First-principles data

compound; symmetry; theory; result
monoclinic VSe4I; C2/c; r2SCAN+rVV10; "number of 3d electrons per vanadium atom in filled states 3.9; centroid of the occupied V 3d PDOS (EF = 0) -2.24 eV; number of 4p electrons per selenium atom in filled states 4.2; centroid of the occupied Se 4p PDOS (EF = 0) -3.55 eV; number of 5p electrons per iodine atom in filled states 5.1; centroid of the occupied I 5p PDOS (EF = 0) -2.36 eV"
Cs2Li2ZrTe4; C222; r2SCAN+rVV10; "magnitude of e²qQ/h at the Zr site 2.93 MHz; highest Zr NQR frequency 0.876 MHz; zz component of the Te electric-field-gradient tensor in its principal axis system 4.93 ×10²¹ V/m²; (Vxx − Vyy)/Vzz at the Te site 0.68"